Rb₂LiV₃F₁₂ (#166) by PBE+U -> formation energy -3.23 eV per atom
HfCSi₄N₈ (#6) by GFN1-xTB (tight binding) -> calculated band gap 1.50 eV
PdAuSn₈ (#21), (100) biaxial strain, ε_∥ = +3%, ε_⊥ = 0 by PET-OMAD-S (machine-learned potential) -> energy relative to the unstrained cell 16.74 meV/atom, mean in-plane stress, positive in tension 3.344 GPa
WTiO₄ (#65) by DFT (PBE) -> density of states within about 0.2 eV of the Fermi level 0.631 states/eV per atom
NbTiSiGe (#47) by DFT (PBEsol) -> volume 15.7 Å³ per atom
Mo6GaAs (Pm-3), -1% biaxial strain in the (001) plane by DFT (PBE) -> volume 15.1 Å³ per atom
GeSc₂Te₄ (#119) by DFT (r2SCAN) (remark: doubtful) -> hole mass (harmonic mean over directions) 0.421 m_e
Y₄FeGa₆Ge₆ (#229) by DFT (PBE) -> largest spin moment on one atom 0.000 μB
GaTe, sheet, +6% uniaxial strain in its plane, at right angles to a shortest lattice vector, other dimensions held by DFT (r2SCAN) -> hole mass (harmonic mean over directions) 1.257 m_e, energy relative to the unstrained cell 23.64 meV/atom, uniaxial stress, positive in tension 3.426 N/m
WMoNi5Ir (Amm2), on the lattice of WMoRu5Ir by BLYP -> density of states within about 0.2 eV of the Fermi level 1.040 states/eV per atom
antiperovskite Sc₃AlC by DFT-LDA (remark: doubtful) -> density of states within about 0.2 eV of the Fermi level 0.227 states/eV per atom
ordered Ge₀.₂₅Si₀.₇₅ (#160), 4 GPa by DFT (PBEsol) -> change in volume -4.070 %
HfTiNbN3 (P3m1), -2.4% biaxial strain in the (0001) plane by DFT (PBE) -> density of states within about 0.2 eV of the Fermi level 0.398 states/eV per atom, energy relative to the unstrained cell 17.02 meV/atom, mean in-plane stress, positive in tension -10.48 GPa
rock-salt SnSb by PET-OMat-S (machine-learned potential) -> shear modulus (Hill average) 25.24 GPa, Young's modulus (Hill average) 64.48 GPa, elastic constant C11 124.3 GPa, elastic constant C12 10.32 GPa, elastic constant C44 13.57 GPa, Poisson's ratio (Hill average) 0.278
ordered Si₀.₂₅Ge₀.₇₅O₂ (#5), (010) biaxial strain, ε_∥ = -2.4%, ε_⊥ = 0 by PET-MAD-S 1.6 (machine-learned potential) -> energy relative to the unstrained cell 2.567 meV/atom, mean in-plane stress, positive in tension -1.238 GPa
ZrPtSi₂ (#31), +1.5% isotropic strain within the (001) plane by DFT-LDA -> volume 15.5 Å³ per atom
KLaTi₂O₆ (#121) by DFT (r2SCAN) (remark: doubtful) -> electron effective mass 1.13 electron masses
Si2SnGeO8 (Cmm2) by TPSS -> electron effective mass 0.30 electron masses
LuGe₂ (#65), -1% isotropic strain within the (100) plane by DFT (PBEsol) -> density of states within about 0.2 eV of the Fermi level 0.329 states/eV per atom, energy relative to the unstrained cell 1.606 meV/atom, mean in-plane stress, positive in tension -1.418 GPa
RuCoNiSi₆ (#107) by DFT (PBEsol) -> formation energy -0.46 eV per atom
ordered Ge₀.₅Sn₀.₅S₀.₅Se₀.₅ (#123) by DFT (PBE) -> formation energy -0.28 eV per atom
monoclinic InSe by PET-OMAD-S+D3(BJ) (machine-learned potential) -> lowest optical phonon at the zone centre (negative if imaginary) 43.00 cm⁻¹
TaSe₄ (#124) by DFT (r2SCAN) -> bulk modulus 56 GPa
Hf₂Co₂Ga (#127) by DFT (PBE) -> largest spin moment on one atom 0.000 μB